Simulation summary

DFT-r2SCAN gives tetragonal Mg2ScPd3 (#123) (+3% uniaxial strain along [110], other dimensions held) a calculated bandgap energy of 0.00 eV.

SCAN+rVV10 predicts that tetragonal CaCrMnP2 (#119) (+3% biaxial strain in the (100) plane) has a density of electronic states g(E) within roughly 0.2 eV on either side of the Fermi level of 0.482 states/eV per atom, a spin polarization near the Fermi level of -30.67 % and a largest single-site spin moment (m_max) of 2.242 μB.

TASK gives hexagonal LiLa2C3O9F (#187) a calculated bandgap energy of 5.12 eV.

MACE-MPA-0 (machine-learned potential) predicts that Mn2AlB2 MAB phase (+3% biaxial strain in the (001) plane, other dimensions held) has an E_strained − E_unstrained of 24.69 meV per atom and an average in-plane stress (tensile positive) of 13.43 GPa.

mBEEF predicts that rhombohedral FrBiBr6 (#148) (+2.25% biaxial strain in the (11-20) plane) has a mean atomic volume of 40.8 A^3/atom.

DFT-HSE06 predicts that tetragonal NbMnPt2 (#139) (remark: not the ground state) has a minimum optical phonon frequency ω_min at the Γ point (imaginary modes negative) of 122.7 cm⁻¹.

DFT-HSE06 gives tetragonal LaGa2Ge2 (#139) a mean atomic volume of 21.3 A^3/atom.

DFT-PBEsol predicts that Ca2Pd3Au (R-3m) has an in-plane ρ_0 × λ (⊥ c) of 17.39 10⁻¹⁶ Ω m², a ρλ figure of merit for c-axis transport of 13.60 10⁻¹⁶ Ω m², an isotropic Poisson ratio (VRH) of 0.319, an isotropic aggregate V_P of 4.369 km/s, a transverse sound velocity v_t of the polycrystalline aggregate of 2.255 km/s and a θ_D from the mean sound velocity of 282.2 K.

r2SCAN+D3(BJ) gives cubic Cs2NaGaH6 (#225) a mean atomic volume of 15.4 A^3/atom.

DFT-r2SCAN gives triclinic CsGaTe2 (#2) a minimum optical phonon frequency ω_min at the Γ point (imaginary modes negative) of 17.45 cm⁻¹, an average ε_∞ of 4.755 and a directionally averaged long-wavelength refractive index of 2.181.

DFT-PBEsol predicts that tetragonal VNbWC3 (#107) (+1% uniaxial strain along [100]) has a mean atomic volume of 10.1 A^3/atom.

DFT-HSE06 predicts that Al3Ni2 (Immm) (+2% biaxial strain in the (100) plane) (remark: doubtful: it relaxed to a cell whose proportions differ from the given one's by over 8%) has a calculated bandgap energy of 0.00 eV.

PET-OMAD-S (machine-learned potential) predicts that TiTa4 (R-3m) (-3.6% biaxial strain in the (0001) plane) has a mean atomic volume of 17.0 A^3/atom.

DFT-r2SCAN gives orthorhombic InGa3AlAs5 (#44) a minimum optical phonon frequency ω_min at the Γ point (imaginary modes negative) of 52.12 cm⁻¹, an orientation-averaged phonon thermal conductivity at room temperature of 20.12 W/m-K and an average κ_L at room temperature (isotopically pure) of 20.35 W/m-K.

DFT-r2SCAN predicts that tetragonal HfZr2Zn3 (#123) (remark: doubtful) has a phonon-induced electrical resistivity parallel to the basal plane at room temperature of 27.83 uOhm cm, a ρ_c (phonon-limited, 300 K) of 31.19 uOhm cm, an electron-phonon coupling parameter of 0.088 and an electronic mean free path at room temperature of 20.29 nm.

DFT-PBEsol predicts that triclinic MgHgSi2As3P (#1) has a minimum optical phonon frequency ω_min at the Γ point (imaginary modes negative) of 44.28 cm⁻¹.

HISS predicts that In3S2 (C2/m) has a mean atomic volume of 24.6 A^3/atom.

DFT-PBEsol predicts that trigonal AlSiCN (#156) has a second-order elastic constant C33 of 429.1 GPa, a second-order elastic constant C44 of 114.1 GPa, an isotropic Poisson ratio (VRH) of 0.223, an empirically estimated Vickers hardness of 21.55 GPa, an isotropic aggregate V_P of 11.13 km/s and a transverse sound velocity v_t of the polycrystalline aggregate of 6.649 km/s.

PET-OMat-S (machine-learned potential) gives BaAu3 (R-3m) a minimum optical phonon frequency ω_min at the Γ point (imaginary modes negative) of 31.28 cm⁻¹.

PET-MAD-S 1.6 (machine-learned potential) predicts that tetragonal WRu5Si4 (#123) has a formation energy of -0.54 eV/atom.

SevenNet-0 (machine-learned potential) gives monoclinic Sr5Te3SSe (#8) a transverse sound velocity v_t of the polycrystalline aggregate of 2.021 km/s and a θ_D from the mean sound velocity of 205.4 K.

DFT-HSE06 predicts that tetragonal Cu2La2Sb2N (#139) has a formation energy of -0.62 eV/atom.

DFT-r2SCAN predicts that trigonal Sc5YO9 (#156) has a formation energy of -3.74 eV/atom.

DFT-HSE06 predicts that tetragonal Mg6CdZnS8 (#123) has a mean atomic volume of 17.8 A^3/atom.

DFT-PBEsol predicts that trigonal In3Ga3As2Sb4 (#156) (on the lattice of In3Al3As2Sb4) has a minimum optical phonon frequency ω_min at the Γ point (imaginary modes negative) of 24.79 cm⁻¹.

DFT-HSE06 predicts that tetragonal LuLi2GaS4 (#82) has a calculated direct band gap of 4.357 eV.

SCAN predicts that tetragonal ordered Rb1.5K0.5O (#115) has a mean atomic volume of 24.5 A^3/atom.

DFT-PBEsol gives tetragonal CsBiF4 (#123) a second-order elastic constant C33 of 99.95 GPa, a second-order elastic constant C44 of 18.00 GPa, an isotropic Poisson ratio (VRH) of 0.310, an isotropic aggregate V_P of 3.856 km/s, a transverse sound velocity v_t of the polycrystalline aggregate of 2.023 km/s and a θ_D from the mean sound velocity of 254.5 K.

DFT-r2SCAN gives trigonal ordered Mg0.5Zn0.5O (#164) (at 5 GPa) a mean atomic volume of 9.3 A^3/atom.

DFT (LDA) gives cubic Mn2FeGa (#216) (-2% biaxial strain in the (001) plane) (remark: doubtful) a density of electronic states g(E) within roughly 0.2 eV on either side of the Fermi level of 1.014 states/eV per atom, a mean magnitude of the group velocity on the Fermi surface of 1.286 10⁵ m/s, a spin polarization near the Fermi level of 83.97 % and a largest single-site spin moment (m_max) of 2.559 μB.

PET-MAD-S 1.6 (machine-learned potential) predicts that rhombohedral Zn4SnTe5 (#166) (remark: without LO-TO splitting) has a highest phonon wavenumber at q = 0 (without LO–TO splitting) of 160 cm⁻¹.

DFT-r2SCAN predicts that SrTaP2O8 (C2/m) (-2% biaxial strain in the (001) plane) (remark: without LO-TO splitting) has a highest phonon wavenumber at q = 0 (without LO–TO splitting) of 1204 cm⁻¹.